Formula & Symmetry & Method & Formation energy per S atom by the RPA [eV] \\
\hline
CuGaS$_4$Sn & Imma, no. 74 & derived from the RPA on formation and cohesion (on r2SCAN's orbitals) & -1.08 \\